First-principles data

compound; case; theory; remark; result
the aqueous oxidation of the Ge-H bond of Ge(GeH3)2(OH)-H (a cluster model of germanium) by HO2⁻; 3 further explicit waters, etchant at 1 mol/L, one-step oxidation; r²SCAN-D4/SMD//B3LYP-D4; this method missed its lab check; relative Gibbs energy of the TS referenced to separated reactants (Ge-O forms, H-O forms, Ge-H breaks, O-O breaks, H transfers, 25 °C) 70.1 kJ/mol
Nb-N scission by OH⁻ at an oxidized Nb nitride surface (aqueous, cluster model NbO(OH)2-NHNbO(OH)2); 3 extra explicit H2O, [etchant] = 1 M, hydrolysis pathway; ωB97M-V/C-PCM//B3LYP-D4; "this method missed its lab check; includes the metal's uptake of water; the metal may hold too few waters; forms with a further bridge, which can be much lower, were left out"; "Gibbs energy of the activated complex for niobium–nitrogen bond rupture minus that of the isolated reactants at 25 °C -131.9 kJ/mol; Gibbs free energy of the product complex relative to the separated reactants at 25 °C -196.9 kJ/mol"